{"formula": "vacant O site in amorphous InGaZnO4 (3 K/ps quench)", "case": "number of atoms: 168, sample index: 1", "xc": "r2SCAN + transition-state theory", "remark": "a learned potential made the glass; not checked against measurements", "base-10 logarithm of the defect diffusivity in cm²/s at 100 °C in the +2 charge state": -21.0, "base-10 logarithm of the defect diffusivity in cm²/s at 200 °C in the +2 charge state": -16.6, "base-10 logarithm of the defect diffusivity in cm²/s at 300 °C in the +2 charge state": -13.7, "base-10 logarithm of the defect diffusivity in cm²/s at 400 °C in the +2 charge state": -11.8}
{"formula": "splitting of CH3NH2* into co-products CH3* and NH2* on the (10-15) face of ruthenium", "xc": "harmonic transition-state theory on rev-vdW-DF2", "remark": "this method missed its lab check on barriers", "log₁₀ of the forward rate constant kf (s⁻¹) at 200 °C": -3.8, "log₁₀ of the forward rate constant kf (s⁻¹) at 300 °C": -0.8, "log₁₀ of the forward rate constant kf (s⁻¹) at 400 °C": 1.2, "log10 of the site-normalized backward rate constant in s⁻¹ at unit coverages, 300 °C": -10.1, "log10 γ at 300 °C, γ = reaction probability per gas-surface collision": -4.1}
{"formula": "β-Si3N4", "case": "complex formed by oxygen incorporated on the nitrogen sublattice and oxygen incorporated on the nitrogen sublattice (O_N–O_N), energetically preferred configuration in each charge state", "xc": "DD-r2SCAN", "remark": "not checked against measurements", "relaxation volume in charge state 0 [Å^3]": 7.1, "rate of change of formation energy with (001) in-plane biaxial tensile strain at charge 0 [meV/%]": -231, "strain derivative of the defect formation energy for uniaxial stress along [100] (tensile strain positive), charge state 0, minimum over defect orientations [meV/%]": -85, "highest slope of formation energy vs. tensile strain among defect orientations, uniaxial stress along [100], charge 0 [meV/%]": -50}
{"formula": "H_i defect in amorphous In-Ga-Zn oxide, cation ratio In:Ga:Zn = 3:2:1", "case": "number of atoms: 174, sample index: 5", "xc": "DD-PBE0 + transition-state theory with r2SCAN prefactors", "remark": "a learned potential made the glass; the activation energy is too high, to judge by measurements", "base-10 logarithm of the defect diffusivity in cm²/s at 100 °C in the +1 charge state": -14.9, "base-10 logarithm of the defect diffusivity in cm²/s at 200 °C in the +1 charge state": -12.1, "base-10 logarithm of the defect diffusivity in cm²/s at 300 °C in the +1 charge state": -10.4, "base-10 logarithm of the defect diffusivity in cm²/s at 400 °C in the +1 charge state": -9.2}